Crystal	Space group	System	Functional	Result
Sr5Ca2Hf7(BO3)14	#2	-	PBE0	ΔE_f -3.1 eV/atom
TaRh6Sb	#51	-	DFT (r2SCAN)	ΔE_f -0.5 eV/atom
Mn3FeB2	Fmm2	(011) surface	DFT (r2SCAN)	surface energy σ 2.4 J/m^2
LaCu5Si	Cmcm	-	DFT (r2SCAN)	magnetic moment per atom 0.0 Bohr magnetons per atom
BaSrGa2Se5	P-1	-	DFT (r2SCAN)	ρ 4.59 g/cm³; signed distance to the hull of all other phases (positive above) 62 meV/atom; crystal binding energy relative to isolated atoms 3.93 eV/atom
Mn3MoN4	#31	-	hybrid DFT (HSE06)	calculated direct band gap 2.30 eV
MnGaVO4(AsO4)	#1	-	hybrid DFT (HSE06)	HSE06 Young's modulus 34 GPa; shear elastic modulus 16 GPa; B (HSE06) 13 GPa; isotropic aggregate Poisson's ratio 0.074
W4Tc	#87	-	r²SCAN, at 300 K with vibrations	equilibrium volume at room temperature (r2SCAN + phonons) 15.68 Å³ per atom
La2Ni2Se5	#36	-	r²SCAN+rVV10	ΔE_f -1.4 eV/atom
arsenic tritelluride(01-15) surface	#161	-	r²SCAN+D4	surface energy σ 0.3 J/m^2
CaMnN2	#14	-	DFT (r2SCAN)	ΔE_f -0.8 eV/atom
ScCrF5	#74	-	r²SCAN+U	volume per atom 18 Å³ per atom
AlCrO3	#150	-	r²SCAN+U	largest site-resolved magnetic moment 2.40 Bohr magnetons; saturation magnetization 0.00 T; lowest energy among non-FM spin configurations, referenced to FM -150.9 meV per magnetic atom
K16LiV8Mn7H48	#225	-	r²SCAN+rVV10	largest site-resolved magnetic moment 3.68 Bohr magnetons; saturation magnetization 0.56 T; absolute value of the spin polarization at E_F 100 %; lowest energy among non-FM spin configurations, referenced to FM -33 meV per magnetic atom
Nb8C	#11	-	DFT (r2SCAN)	ΔE_f -0.2 eV/atom
HfTi3O5	#2	-	r²SCAN+U	largest site-resolved magnetic moment 1.22 Bohr magnetons; saturation magnetization 0.00 T
Y10NiAl3	P63/mmc	-	DFT (r2SCAN)	ρ 4.44 g/cm³; signed distance to the hull of all other phases (positive above) 4 meV/atom; crystal binding energy relative to isolated atoms 4.34 eV/atom; DOS at the Fermi level 0.72 per eV per atom
Pb3S	#193	-	r²SCAN+rVV10	volume per atom 29 Å³ per atom
Zn4MoN4	#82	-	DFT (r2SCAN)	ΔE_f -0.2 eV/atom
Ba2Sr2Mn2TaSbO11F(112) surface	#80	-	DFT (r2SCAN)	surface energy σ 0.9 J/m^2
Fe2CoNi2Pt	P4/mmm	-	DFT (r2SCAN)	ΔE_f -0.1 eV/atom
BiSbCl8	Pnma	(100) surface	r²SCAN+rVV10	surface energy σ 0.1 J/m^2
HgTa4O11	#46	-	r²SCANh	volume per atom 12 Å³ per atom
Ag3GaI4	#194	-	r²SCAN+rVV10	magnetic moment per atom 0.0 Bohr magnetons per atom
Mn2MoF7	C2	-	r²SCAN+U	ΔE_f -2.9 eV/atom
BiAsS3	#14	-	r²SCAN+rVV10	ρ 5.22 g/cm³; signed distance to the hull of all other phases (positive above) 3 meV/atom
Cd4Nb2O9	#165	-	hybrid DFT (HSE06)	calculated band gap 3.9 eV
Sb4As2Te3	R-3m	(0001) surface	r²SCAN+D4	ionization energy 4.4 eV
Ga3Ge2	I4/mmm	-	DFT (r2SCAN)	ρ 5.72 g/cm³; signed distance to the hull of all other phases (positive above) 231 meV/atom; crystal binding energy relative to isolated atoms 3.02 eV/atom; DOS at the Fermi level 0.33 per eV per atom
La5GdTh8Pu	#156	-	DFT (r2SCAN)	volume per atom 33 Å³ per atom
MnFe2CoPt4	P4/mmm	-	DFT (r2SCAN)	ΔE_f -0.4 eV/atom
Be3SiB2(111) surface	#224	-	DFT (r2SCAN)	electron work function 3.8 eV